DFT results

polar Pca2₁ Hf$_{0.5}$Zr$_{0.5}$O$_{2}$ containing Gd on 6.25% of cation sites together with compensating O-site vacancies on 1.56% of O sites, (111) film, +3% epitaxial strain, one Hf$_{15}$Zr$_{15}$Gd$_{2}$O$_{63}$ SQS supercell by r2SCAN+rVV10 -> average Bader charge of Gd 2.21 e, average Bader charge of Hf 2.73 e, average Bader charge of Zr 2.69 e, average Bader charge of O -1.36 e